DFT results

formula  system  method  remark  result
dangling bond on an O atom bonded to one Si, near the interface between SiO2 and Si(001), model 2  a-SiO2 side of interface 2, d = 3.8 Å  TASK  one site in one model; one charge is only metastable; its depth differs with its charge; the same calculation in HSE06 missed its lab check  Et − Ev (0/-1), Si -0.49 eV
HfO2/SiO2 stack on Si(110)  Si dangling bond (backed by three Si, a centre of the Pb family) near the interface, 0.9 Å inside the Si from interface 4, where its bottom (110) surface meets SiO2  HISS  one site in one model; the same calculation in HSE06 failed its lab check  Et − Ev (+1/0), Si 0.29 eV; Et − Ev (0/-1), Si 1.38 eV
Si4O5N2/Si(001) interface with a nearby nitrogen vacancy  a-Si4O5N2 side, 3.7 Å from interface 2, site with 3 Si nearest neighbors  HISS  one site in one model; one charge is only metastable; the defect moves or rebonds away from this site; the same calculation in HSE06 missed its lab check  Et − Ev (+1/0), Si 2.19 eV; Et − Ev (+1/-1), Si 1.64 eV
an N vacancy with added S near the interface of Si3N4 on Si(001)  0.1 Å into the Si from interface 1  r²SCAN  one site in one model; one charge is only metastable; the same calculation in HSE06 missed its lab check  Et − Ev (+1/0), Si 0.90 eV; Et − Ev (0/-1), Si 1.09 eV
silicon vacancy close to the Si(001)/HfO2 interface  0.3 Å into the Si from interface 1, the upper (001) face of Si against HfO2, at a site bonded to 2 O + 2 Si  TASK  one site in one model; a metastable level in HSE06; includes a wider rearrangement of the stack; not converged with the cell's size; the same calculation in HSE06 missed its lab check  Et − Ev (-1/-2), Si 0.69 eV